First-principles data

Calculations on trigonal Ni2In3(01-11)/cubic InSb(100) with r2SCAN+rVV10 (remark: this method failed a lab check: work of separation) yield an ideal work of separation of 1.16 J/m².
Calculations on trigonal Pr2O2Se(01-11)/cubic SrTiO3(100) with r2SCAN+rVV10 yield an ideal work of separation of 1.43 J/m², a shortest interatomic distance across the interface of 1.97 Å and an interface dipole potential step ΔV of -0.381 eV.
Calculations on orthorhombic MgB4(101) on a cubic Ge(100) substrate with r2SCAN+rVV10 with HSE06 band edges yield a hole barrier from MgB4 into Ge of 0.197 eV and an electron barrier from Ge into MgB4 of 0.200 eV.
With r2SCAN+rVV10, we obtain for hexagonal Re(0001)/orthorhombic V6Si5(010) an ideal work of separation of 4.87 J/m², a shortest interatomic distance across the interface of 2.38 Å and a ΔΦ (Re relative to V6Si5) of 0.251 eV.